L12 YIn3, r2SCAN-relaxed structure
functional: PBEsol + Boltzmann transport with a constant mean free path
remark: not checked against measurements
transverse orbital magnetoresistance Δρ/ρ (averaged over three axes, with field times mean free path at 100 T nm): 1.9 %
transverse orbital magnetoresistance Δρ/ρ (averaged over three axes, with field times mean free path at 1000 T nm): 40 %
longitudinal orbital magnetoresistance Δρ/ρ (averaged over three axes, with field times mean free path at 100 T nm): 1.4 %
longitudinal orbital magnetoresistance Δρ/ρ (averaged over three axes, with field times mean free path at 1000 T nm): 23 %

an N dangling bond (backed by three Ga) near the interface of SiO2 on the polar faces of Al0.25Ga0.75N, 0.9 Å into the Al0.25Ga0.75N from interface 2, the N face, (000-1), of Al0.25Ga0.75N against SiO2, total charge +1, reaction: N-H + H on an anion → bare N + H2
functional: r2SCAN
remark: one path at one site in one model; a lower spin state wasn't relaxed; not checked against measurements
energy of the transition state relative to the neutral dangling bond alone, H2 in the gas and a hole at the valence edge of Al0.25Ga0.75N: 0.62 eV

TiO2 anatase, (101) film, -0.5% epitaxial strain, C2/m structure
functional: r2SCAN+rVV10
remark: not checked against measurements
share of O in the valence band edge: 0.97
share of Ti in the conduction band edge: 0.98

amorphous indium gallium zinc oxide with an atomic ratio of In:Ga:Zn = 2:1:3, O atom (neighbours Zn at 1.92 Å (which has 4 O), Zn at 1.93 Å (4 O), Zn at 1.94 Å (3 O), Zn at 2.11 Å (5 O); 5.51 Å from the defect) at an O vacancy (charge +1; the missing O was bonded to 3 In and 1 Zn; nearest metals In at 2.3 Å, In at 2.4 Å, Zn at 2.5 Å, In at 2.8 Å and Ga at 3.0 Å)
functional: r2SCAN
remark: a learned potential made the glass; this form is never the stable one in HSE06
net s spin on the atom (in its PAW sphere): 0.004 electrons
net p spin on the atom (in its PAW sphere): 0.053 electrons